Computed values

| Compound | Symmetry | Case | Theory | Remark | Result |
|---|---|---|---|---|---|
| SrCaAg₄S₄ | C2/m | - | r2SCAN | - | electron band mass 0.20 mₑ |
| Sc₃NiCu₂ | P4/mmm | - | r²SCAN+rVV10 | - | D(E) averaged from about 0.2 eV below to about 0.2 eV above EF 0.662 states/eV per atom |
| Fr2ZnF5 | P4/mmm | +2% uniaxial strain along [110] | r2SCAN | - | lattice constant a 6.629 Å; unit-cell parameter c 4.163 Å; calculated density 5.506 g/cm³; average nearest-neighbor distance 2.232 Å; shortest bond length from Fr to its first coordination sphere 3.148 Å; d_max from Fr to its first coordination shell 3.315 Å |
| Ti3W | Cmcm | - | HSE06 | doubtful: it relaxed to a cell whose proportions differ from the given one's by over 8% | D(E) averaged from about 0.2 eV below to about 0.2 eV above EF 0.739 states/eV per atom |
| Hg₄SSe₂Te | P4/mmm | - | LDA | doubtful: it includes the strain energy of another functional's geometry | formation energy -0.11 eV/atom |
| CsMgSb | P4/nmm | - | LDA | - | average volume per atom 33.6 Å³/atom |
| BaRhSnGe₂ | I4mm | in the BaNiSnGe₂ lattice | PBEsol | - | D(E) averaged from about 0.2 eV below to about 0.2 eV above EF 0.338 states/eV per atom; Drude ħω_p (rms average over x, y and z) 4.122 eV; Drude ħω_p (ab-plane component) 3.961 eV; c-axis Drude plasma frequency 4.427 eV; bulk resistivity × MFP, directional mean 19.77 10⁻¹⁶ Ω m²; bulk resistivity × MFP, basal plane 21.57 10⁻¹⁶ Ω m² |
| Ta5NbIr2Ni4 | I4/mmm | - | SOGGA | - | D(E) averaged from about 0.4 eV below to about 0.4 eV above EF 0.894 states/eV per atom; mixing enthalpy with respect to P4/mmm Nb₃IrNi₂ and P4/mmm Ta₃IrNi₂ -2.171 meV atom⁻¹ |
| Sn₅GeAs₆ | Cm | - | HISS | - | calculated Eg 0.75 eV |
| W₂CrSe₄Te₂ | P3m1 | -2.4% axial strain in the [0001] direction | rVV10 | not the ground state; doubtful | average volume per atom 22.6 Å³/atom |
| Mg₃AlB₈ | P6/mmm | - | PET-OMAD-S (machine-learned potential) | - | polycrystalline shear modulus in the Voigt-Reuss-Hill approximation 122.7 GPa; E_Hill 292.1 GPa; C11 472.5 GPa; C12 60.88 GPa; C13 9.31 GPa; C33 340.5 GPa |
| K₃Au₃P₂ | R-3m | - | PBEsol | - | C33 59.50 GPa; C44 10.67 GPa; Poisson's ratio (Voigt–Reuss–Hill average) 0.339; polycrystalline longitudinal elastic wave velocity vl 2.560 km/s; aggregate shear-wave velocity VS 1.265 km/s; θD^el 142.8 K |